Simulation summary

Ca₂RbCsSb₂ [P4mm, no. 99] by HSE06 -> theoretical Eg 2.12 eV
Al₅Ru₂Ti [Pmmm, no. 47] by r2SCAN+rVV10 -> theoretical Eg 0.00 eV
Ag₃Cu₃La₂Sr [P6̄2m, no. 189] by LAK -> theoretical Eg 0.00 eV
MoLi₃O₃F₃ [R3, no. 146] by DD-r2SCANH -> theoretical Eg 7.58 eV
MgCa₄Te₄S [Immm, no. 71] by GW (G₀W₀@r2SCAN) -> theoretical Eg 3.11 eV
Al₂FeTa₆ [P6̄2m, no. 189] by PBEsol -> theoretical Eg 0.00 eV
chalcopyrite CuInS2 [I-42d], at 6 GPa by HSE06 -> theoretical Eg 1.50 eV [experiment: CuInS2 (I-42d) at ambient pressure: band gap = 1.53 eV (bulk)]
ZnCu₆Ni [P4/mmm, no. 123], (001) plane strained biaxially by +1.5% by r2SCAN -> theoretical Eg 0.00 eV
ZrTe [Fm-3m] by vdW-DF-cx -> theoretical Eg 0.00 eV
NbCa₂N₃ [C2/c, no. 15], (010) plane strained biaxially by -2% by HSE06 -> theoretical Eg 3.21 eV
NiCdRbCsF₆ [F4̄3m, no. 216], AFM, alternating (001) planes by HISS -> theoretical Eg 6.64 eV
NiAgGa4 [P4/mmm], -1% uniaxial strain along [001] by r2SCAN -> theoretical Eg 0.00 eV
Ba4SbO6 [R-3c] by r2SCAN -> theoretical Eg 0.00 eV
C5H4N2O3Se2 [P-1], on the lattice of C5H4N2O3S2 by N12-SX -> theoretical Eg 2.83 eV
C₂H₄FNS [P1̄, no. 2], at 2 GPa by rev-vdW-DF2 -> theoretical Eg 2.52 eV
VHfSe₂Te₂ [P3m1, no. 156], at 1.5 GPa by HSE06 -> theoretical Eg 0.00 eV